Calculated properties

r2SCAN molecular dynamics predicts that the recoil ejection of HfCl2 from the surface of rearranged form of bare monoclinic HfO2(001), then modified (added HCl: 5.7 per nm²) (kick along the outward normal to the group HfCl2 as a whole with ligands that it shared with its neighbours, which has 5 Hf-O and 1 Cl-Hf bonds to the surface and whose Hf lies 2.20 Å below the highest atom, 1.06 nm² cell at 0 K, one trajectory after a recoil of 10.75 eV, the departing fragment being the kicked atoms with any ligands that hung on them, less any that have broken away) (remark: may be off, as the trajectory didn't conserve energy well) has a perpendicular kinetic energy of the ejecting fragment, t = 19.3 fs of 8.81 eV, a perpendicular kinetic energy of the ejecting fragment, t = 38.8 fs of 6.72 eV, a perpendicular kinetic energy of the ejecting fragment, t = 62.8 fs of 4.77 eV, a perpendicular kinetic energy of the ejecting fragment, t = 92.03 fs of 2.90 eV, a perpendicular kinetic energy of the ejecting fragment, t = 130.54 fs of 1.41 eV and a perpendicular kinetic energy of the ejecting fragment, t = 196.28 fs of 0.35 eV.